Computed values

compound	space group	case	method	remark	work function [eV]
vanadium(IV) selenide	-	2D form	PBEsol	-	5.50
Nb₂CSSe	P3m1	2D form, layer count 1	HSE06+D3(BJ)	doubtful	5.08
CaMnSb₂	P4/nmm	(101) slab, 11.9 Å slab	PBEsol	not the ground state	4.20
La2IrPd	P4/mmm	(110) surface, 5.0 Å film	BLYP	-	1.62
Ta6Al7	R-3m	(10-11) surface, 13.1 Å film	r2SCAN	-	4.00
Sc₃O	P6₃22	(112̄0) slab, 8.4 Å slab	r2SCAN	-	2.99
Sn₄Bi₂P	R3̄m	(101̄1) slab, 7.4 Å slab	r2SCAN+rVV10	-	4.22
GdCuCd	P6̄2m	(101̄0) slab, 19.2 Å slab	HSE06	-	3.14
Mg₄YPt₂	P4₂/mnm	(001) slab, 6.7 Å slab	r2SCAN	-	3.70
GaSnBi	-	(110) thin film, ~12 Å thick, outermost Ga replaced by Zn	vdW-DF	-	3.95
Sc2RhPd	P4/mmm	(110) surface, 9.0 Å film	r2SCAN	-	3.85
Ca₂PtAu	P4/mmm	(110) slab, 7.4 Å slab	PBEsol	-	3.19